Simulation summary

When N on B's site next to a vacancy of B in h-BN (space group P63/mmc) (at the measured lattice, charge +1, spin 1, about C2v symmetry) is calculated with DD-PBE0 on HSE06 geometries, the total spin-up minus spin-down population of the B atoms is 0.27 electrons and the total spin-up minus spin-down population of the N atoms is 1.73 electrons.